{"formula": "monoclinic Ag1 Au2 Bi2 Fr1 K2", "sg": "C2/m", "xc": "GAM", "reciprocal of the direction-averaged inverse hole effective mass [mₑ]": 0.383, "shear modulus (VRH average) [GPa]": 7.28, "E_VRH [GPa]": 18.52, "Poisson's ratio (Hill)": 0.272, "longitudinal wave speed cL in a polycrystal [km s⁻¹]": 1.871, "S-wave velocity of the polycrystalline material [km s⁻¹]": 1.046}
{"formula": "cubic ordered Mg0.75Cd0.25Se", "sg": "P-43m", "xc": "LDA", "reciprocal of the direction-averaged inverse hole effective mass [mₑ]": 0.370, "ΔE_mix vs. F-43m CdSe and F-43m MgSe [meV/atom]": 2.134}